{"compound": "Pt8PTe7", "space_group": "R3m, rhombohedral", "method": "r²SCAN", "states at Fermi level [per eV per atom]": 0.47}
{"compound": "Na2IrN", "space_group": "Immm, orthorhombic", "method": "r²SCAN", "states at Fermi level [per eV per atom]": 0.182}